DFT results

bare Mo(110) slab, full inhibitor layer of pyrrole (bound by pyrrole → C4H4N* + ½ H2), 1.54 nm² cell, 4.6 molecules per nm² / r2SCAN+rVV10 (remark: the full layer is unfavourable at 200 °C and 100 Pa) / mean interatomic distance of the C-Mo bonds to the surface 2.42 Å / mean interatomic distance of the N-Mo bonds to the surface 2.28 Å / mean q_B of the largest adsorbed fragment of each molecule -0.93 e / change in the cell's dipole moment from the uninhibited surface (positive if its positive end points outward) 1.03 e Å